Computed values

monoclinic ordered Ga$_{0.5}$Al$_{0.5}$P [P2$_1$/m, No. 11], (001) surface plane, thickness t = 12.9 Å by DFT-LDA (remark: doubtful: it includes the strain energy of another functional's geometry) => surface energy per unit area 0.54 J/m²
rock-salt MgSe [Fm-3m], Hf substituting for Mg, 1 in 16 by mBJ (remark: doubtful: the moment doesn't fit the electron count, so bands are partly filled on this k-mesh) => cell spin magnetic moment 1.775 μ_B, largest on-site spin moment 0.931 μ_B
YPO4 [P6222] by MACE-MPA-0 (machine-learned potential) => formation energy -3.00 eV atom⁻¹
TiCu2Ag2Al [Amm2] by r2SCAN meta-GGA => N(E) within ~0.4 eV of E$_F$ 0.363 states/eV per atom, mixing energy relative to TiCu$_4$Al and TiAg$_4$Al in the Cmmm structure 38.17 meV/atom
trigonal InAl$_2$PSb$_2$ [P3m1, No. 156], (11-20) surface plane, thickness t = 10.7 Å by r2SCAN meta-GGA => VBM depth below vacuum 5.02 eV
hexagonal MgGa$_2$ [P6$_3$/mmc, No. 194], (0001) surface plane, thickness t = 6.8 Å by HSE06 hybrid DFT (remark: doubtful: it includes the strain energy of another functional's geometry) => surface energy per unit area 1.32 J/m²
orthorhombic LiSi$_2$As$_3$ [Imm2, No. 44] by PET-MAD-S 1.6 (machine-learned potential) => mean atomic volume 21.6 Å3/atom
tetragonal ScAg$_8$ [I4/mmm, No. 139], neutral scandium interstitial, Ag-rich environment, 27 atoms per supercell by HSE06 hybrid DFT (remark: doubtful: it includes the strain energy of another functional's geometry) => defect formation enthalpy ΔH$_f$ 4.90 eV